Simulation summary

aqueous GeH2(SiH3)-SiH3 + HF2⁻ reaction (Ge–Si cleavage, SiGe cluster model), no further explicit waters, etchant at 1 mol/L, direct path with no adduct by ωB97M-V/C-PCM//B3LYP-D4 (remark: this method missed its lab check; with so few waters the barrier may be far off; ωB97M-V's barriers for Ge and SiGe are far above those from measured etch rates) → maximum Gibbs energy rise from the reactants or any minimum to a later transition state at 25 °C 142.7 kJ mol⁻¹, log10 k (Eyring, per bond, k in s⁻¹, 25 °C, 1 M etchant) -12.2
surface reaction ZrI4* + AlCl2* → AlCl2I* + ZrI3* on Al-terminated D0_23-ZrAl3(110) by rev-vdW-DF2 (remark: this method puts whole depositions too far uphill) → surface reaction energy ΔE, each adsorbate in its own cell 0.19 eV
cubic yttrium sesquioxide, Sb-for-Y substitution (Sb_Y), charge +1, spin 1/2, on the Y site with 6 O at a mean 2.28 Å, about C3 symmetry, nucleus: Y with 6 O at 2.24 to 2.36 Å, 3.52 Å from the atom with the most spin, mean of 3 alike by DD-PBE0 on HSE06 geometries (remark: this charge is never the stable one) → Voronoi atomic spin population ρ 0.005 electrons
WF6(a) → WF5(a) + F(a) on Si-terminated t-WSi2(112) predosed to a coverage of 4.8 I atoms/nm², 1.24 nm² cell by r2SCAN+rVV10//rev-vdW-DF2 (remark: the same calculation in rev-vdW-DF2 missed its lab check on clean surfaces' barriers; the surface itself rearranges; the layer rearranges into a higher form than its reference, and a lower one may exist; the barrier may be far too high, as the top wasn't joined to the reactant; no saddle, as the path falls straight to the products) → ΔE_max of the proposed path vs. adsorbed reactant 0.64 eV, barrier along the proposed path, relative to the gas-phase reactant 0.36 eV
inward diffusion of F at the Si-terminated ZrSi2(021) surface, axes c < a < b, the most weakly bound atom of an adsorbed layer of 9.8 F atoms/nm² (6 per cell), with the others left on the surface, from its most stable site up to 2.58 Å deep to that 2.58 to 5.16 Å deep by rev-vdW-DF2 + harmonic transition-state theory (remark: not checked against measurements; metastable, as a structure with a displaced host atom lies lower; the saddle leads to a state with another adatom moved) → base-10 logarithm of the rate constant in s⁻¹ at 200 °C 5.7, base-10 logarithm of the rate constant in s⁻¹ at 300 °C 7.0, base-10 logarithm of the rate constant in s⁻¹ at 400 °C 7.8
amorphous ternary oxide containing gallium and zinc in a mole ratio of 1 to 2, O atom (neighbours Ga at 1.84 Å (which has 4 O), Zn at 1.89 Å (4 O), Ga at 1.90 Å (4 O); 2.04 Å from the defect) at an O vacancy (charge +2; the missing O was bonded to 1 Ga and 2 Zn; nearest metals Zn at 1.9 Å, Ga at 2.2 Å, Zn at 2.6 Å, Ga at 3.2 Å and Ga at 3.9 Å), 1 eV broadening, energy scale calibrated to ZnO's measured peak by r2SCAN with a full core hole (remark: not checked against measurements; a learned potential made the glass; includes a lasting rearrangement of the glass) → O K-edge XAS cross section at the maximum of the sole peak 1.18 Mb
elemental rhodium [Fm-3m, no. 225], under a constant hydrostatic pressure of 4 GPa, in tension along [111], other stresses relaxed, stress and strain counted from the hydrostatic state by RPBE → true tensile stress at 1% strain 4.38 GPa, true tensile stress at 2.5% strain 10.4 GPa, true tensile stress at 5% strain 18.8 GPa, true tensile stress at 7.5% strain 25.4 GPa
the product complex of the gas-phase abstraction Pt(CH3)2(cod) + O → Pt(cyclo[CH2CH2CHCHCH2CHCHCH])(CH3)2 + OH, triplet; cod: 1,5-cyclooctadiene by PBE0-D3(BJ)//ωB97X-D3(BJ) (remark: not checked against measurements) → relative enthalpy at 298 K (vs. separated reactants) -134.7 kJ mol⁻¹
gas-phase dissociative electron attachment e⁻ + MoCp(OMe) → MoCp⁻ + OCH3 by CCSD(T)//ωB97X-D3(BJ) (remark: not checked against measurements) → 0 K thermochemical threshold energy 3.97 eV
amorphous ternary oxide containing gallium and zinc in a mole ratio of 2 to 1, Ga atom (bonded to 4 O; 3.80 Å from the defect) at interstitial H (charge +1; as a hydroxyl; nearest metals Zn at 2.3 Å, Ga at 2.4 Å, Zn at 2.8 Å, Ga at 3.0 Å and Ga at 3.1 Å) by LAK on r2SCAN geometries (remark: such values missed their lab check; a learned potential made the glass) → ⁷¹Ga C_Q -20.8 MHz
bare, unpassivated (001) surface of the C54 polymorph of TiSi2, C atom (bonded to 2 H, N and C; one of 4 alike) of intact adsorbed Hf(NEtMe)4, coverage 0.64 per nm² by r2SCAN ΔSCF on r2SCAN+rVV10 geometries (remark: not checked against measurements; the thin slab distorts; the surface is metastable, as it has a lower form; the hole is probably overscreened in this small cell; a charge-transfer final state, so the main line may lie higher) → core-level C 1s binding-energy shift (relative to C bonded to 2 H, N and C in gaseous Hf(NEtMe)4, after adding the adsorbate-free surface's work function) -0.42 eV, final-state (screening) part of the C 1s shift (relative to C bonded to 2 H, N and C in gaseous Hf(NEtMe)4, after adding the adsorbate-free surface's work function) -1.28 eV
SiMe2(NMe2)2 adsorbed on fluorinated bixbyite In2O3(111), with 3.4 bridging F per nm², coverage 0.56 per nm², intact by r2SCAN+rVV10 (remark: a bond of the surface opens) → shortest N-In bond length between adsorbate and surface 2.54 Å, largest Δr(Si–N) upon adsorption 0.079 Å, largest Δr(C–N) upon adsorption 0.044 Å, largest Δr(C–H) upon adsorption -0.012 Å
amorphous ternary oxide containing indium and zinc in a mole ratio of 2 to 1, O atom (of a hydroxyl; neighbours In at 2.11 Å (which has 5 O), In at 2.28 Å (6 O); H at 0.994 Å; 0.99 Å from the defect) at interstitial H (charge +1; as a hydroxyl; nearest metals Zn at 2.5 Å, In at 2.6 Å, In at 2.6 Å, Zn at 2.7 Å and In at 2.8 Å), 1 eV broadening, energy scale calibrated to ZnO's measured peak by r2SCAN with a full core hole (remark: not checked against measurements; a learned potential made the glass) → X-ray absorption cross-section σ at O K-edge peak 1 of 2 0.63 Mb, oxygen K-edge photoabsorption cross section at peak 2 of 2 1.67 Mb
yttrium aluminum nitride (YAl3N4) [Cm, no. 8], Au-for-Al substitution (Au_Al), an ordered alloy, on the 2a site with 4 N neighbours at a mean 1.96 Å by HSE06 (remark: spin-orbit coupling matters here, and is left out; less sure for a partly filled d or f shell; the host's gap may be too narrow) → (+3/−1) thermodynamic transition level above the valence band edge 0.80 eV, (+3/−1) thermodynamic transition level below the conduction band edge 2.93 eV, (−1/−2) thermodynamic transition level above the valence band edge 1.58 eV, (−1/−2) thermodynamic transition level below the conduction band edge 2.15 eV
gas-phase ion-pair formation e⁻ + Si(OMe)3(Me-amd) → Si(OMe)2(Me-amd)⁺ + OCH3⁻ + e⁻, Me-amd: N,N'-dimethylacetamidinato by r2SCAN-D4//ωB97X-D3(BJ) (remark: not checked against measurements) → 0 K thermochemical threshold energy 7.42 eV
the reaction MoCp2* → Mo(Cp)* + (Cp)* on Si-terminated Mo5Si3(110) by RPBE//rev-vdW-DF2 (remark: this method puts whole depositions too far uphill) → surface reaction energy ΔE, each adsorbate in its own cell -0.59 eV
transition state of the gas-phase protolysis Ta((CH3)3CN)(N(CH3)2)3 + CH3CH(CH3)OH → Ta(CH3CH(CH3)O)((CH3)3CN)(N(CH3)2)2 + HN(CH3)2, singlet path by ωB97X-D3(BJ) → imaginary frequency magnitude 629 1/cm, Hirshfeld partial charge summed over the first reactant's atoms -0.03 e
Si3H8 adsorbed on Ni-terminated δ-Ni2Si(100) (axes b < a < c) precovered with 5.7 Cl per nm², 1.05 nm² cell by rev-vdW-DF2 (remark: this method missed its lab check on clean surfaces; an adsorbed state may be short-lived; it may split as it lands; an adsorbate has partly split) → adsorption energy penalty vs. the clean surface (positive = weaker binding) 1.96 eV
Sb substituting for Si at the coincidence interface of tetragonal MoSi2(110) with TiN(001), one solute atom per 1.06 nm², matched at 6:12 surface cells, rotated by 1.7°, TiN strained by 2.7% and -3.8% by RPBE (remark: the same calculation in r2SCAN missed its lab check; an idealized interface, with no sites tried inside the TiN) → change in ideal work of separation per segregant atom, Rice-Wang thermodynamic model, segregant on the MoSi2 fracture surface (negative if embrittling) -1.51 eV
the reaction HfBr2* + H* → HfBr* + HBr* on Si-terminated HfSi(210) (axes b < c < a) by RPBE//rev-vdW-DF2 (remark: the saddle is mainly another motion than the bond's breaking) → energy barrier measured from the isolated adsorbed reactants 2.42 eV
non-crystalline In–Ga–Zn oxide with [In]:[Ga]:[Zn] = 1:3:2, O atom (bonded to 1 Ga and 2 Zn; 3.43 Å from the defect) at interstitial H (charge +1; as a hydroxyl; nearest metals Ga at 2.4 Å, Zn at 2.6 Å, Ga at 2.7 Å, Ga at 2.9 Å and Zn at 3.0 Å) by LAK on r2SCAN geometries (remark: such values missed their lab check; a learned potential made the glass) → NQCC C_Q for ¹⁷O 4.26 MHz
aqueous-phase Br2 oxidation of the Ge-H bond in the GeH(GeH3)2-H cluster model of Ge, 3 further explicit waters, etchant at 1 mol/L, one-step oxidation by PBE0-D3(BJ)/SMD//B3LYP-D4 (remark: this method missed its lab check) → relative free energy of the product complex (PC) at 25 °C, with the sum of the isolated reactants set to zero -212.3 kJ mol⁻¹
O vacancy at the 180° domain wall on (010) in polar orthorhombic (Pca2₁) HfO2, with the tetragonal pattern reversed and the polar layers in register, which is locally Pbca, at -2% biaxial strain across the polar axis, charge +2, defect at (0.25, 0.75, 0.25) of the non-polar parent's cell, 3-fold O site, one defect per 52 Å² of wall, wall moving with oxygen crossing the cation plane by r2SCAN+rVV10 (remark: not checked against measurements) → pristine-wall migration barrier for the same area of wall 0.739 eV
elemental silicon [P63/mmc, no. 194], hexagonal-diamond structure, in tension along [2-1-10], other stresses relaxed by r2SCAN (remark: this method missed its lab check) → ideal tensile strength (first maximum of the true stress) 22.3 GPa, ideal strength normalized by Young's modulus 0.122
adsorbed CH3CH2CH2C → adsorbed CH3CH2CHC + adsorbed H on η2-CuAl(001) with Al/Cu termination, lattice axes labelled so that b < c < a by RPBE//rev-vdW-DF2 → activation energy from the adsorbed reactant 1.14 eV
4H-SiC(0001) with each top Si singly capped by H, 6.1 H per nm² of which are replaced by Cl, 0.98 nm² cell by RPBE//r2SCAN+rVV10 (remark: on the hexagonally stacked one of this polytype's two terraces; r2SCAN+rVV10 missed its lab check on level shifts) → vacuum level shift relative to the unmodified surface, referenced to the electrostatic potential deep in the slab 0.59 eV
Mo2C [Pbcn], Sb on C's site, rich limits set by the pure elements or spontaneous vacancies, ignoring other compounds by PBEsol on r2SCAN geometries (remark: not checked against measurements) → defect formation energy of dissolved Sb, Mo-rich chemical potentials, bulk Sb reference 6.62 eV, defect formation energy of dissolved Sb, C-rich chemical potentials, bulk Sb reference 7.22 eV
elementary step Ir(hfac)(CO)2* → Ir(CF3C(O)CC(CF3)O)(CO)2* + H* on C2H5-precovered Ir(111) (4.3 C2H5/nm²), 1.61 nm² cell, hfac: hexafluoroacetylacetonate by optB88-vdW//rev-vdW-DF2 (remark: the same calculation in rev-vdW-DF2 missed its lab check on clean surfaces' barriers; the barrier may be too high, as the path starts above the reactants' lowest state; any barrier to entering the layer is left out) → energy of the activated complex relative to the reactant in the gas phase -0.09 eV
(100) face of TiN with no adsorbed species, one impact of a neutral 5 eV F atom, incident along the normal, aimed at a point 0.1 Å from the highest Ti atom, on a line that passes 0.10 Å from Ti 0.2 Å below the top and 0.10 Å from N 2.2 Å below the top, slab at 0 K by r2SCAN molecular dynamics (remark: one trajectory, not a mean) → F projectile depth at deepest penetration (from the topmost host atom, positive downward) -1.17 Å, shortest distance reached between the projectile and any nitrogen atom 2.42 Å, shortest distance reached between the projectile and any titanium atom 1.28 Å
Ga vacancy near the pseudomorphic Al0.5Ga0.5N/GaN(0001) interface, 3.5 Å into the Al0.5Ga0.5N from interface 2, the N face, (000-1), of GaN against Al0.5Ga0.5N, at a site bonded to 4 N by TASK (remark: one site in one model; the same calculation in HSE06 missed its lab check) → disproportionation energy U_eff for 2 D^q → D^(q+1) + D^(q−1), q = -1 0.47 eV, disproportionation energy U_eff for 2 D^q → D^(q+1) + D^(q−1), q = -2 0.35 eV
gaseous NiOCl2 by PBE0-D3(BJ)//ωB97X-D3(BJ) → energy of the triplet relative to the quintet 19.8 kJ/mol
amorphous SiO2 (4.1 F nm⁻²), etch step (*O)SiF3 + CF3(g) → *OCF3 + SiF3(g) (CF3• breaking the last Si-O back bond, from the O side; once the site has reacted with 1 HF), at a site where one Si atom starts bonded to F at 1.56, F at 1.56, F at 1.57, O at 1.60 Å, 1.45 nm² cell by transition-state theory on HSE06-D3(BJ)//r2SCAN+rVV10 (remark: this method missed its lab check on barriers; one patch of a glass that a learned potential made; one site of one small amorphous model; semilocal DFT tends to lower or remove radicals' barriers; the surface is metastable, as it has a lower form) → log10 of the pseudo-first-order rate constant in s⁻¹ per free site, from the gas at 1 Torr and 25 °C -39.4, log10 of the pseudo-first-order rate constant in s⁻¹ per free site, from the gas at 1 Torr and 250 °C -21.8, log10 of the pseudo-first-order rate constant in s⁻¹ per free site, from the gas at 1 Torr and 600 °C -12.3